Simulation summary

Calculations on a free-standing (100) slab of tetragonal (P42/nmc) ZrO₂ with 8 cation layers (indexed on a 3.6 × 3.6 × 5.2 Å cell, at -3% biaxial strain, bare) with one-shot HSE06 on r2SCAN+rVV10 orbitals and geometries (remark: not checked against measurements) yield a total energy of the uncleaved crystal at matching strain relative to that of undeformed monoclinic bulk (space group P21/c) of 152.3 meV per cation.
Calculations on a freestanding (101)-oriented Hf₀.₅Zr₀.₅O₂ thin film 8 cation layers thick, cut from the ferroelectric orthorhombic Pca2_1 phase (polar axis c, Hf and Zr in alternate planes, at +3% biaxial strain, bare) with PBEsol on r2SCAN+rVV10 geometries (remark: not checked against measurements) yield a total energy of the uncleaved crystal at matching strain relative to that of undeformed monoclinic bulk (space group P21/c) of 119.9 meV per cation.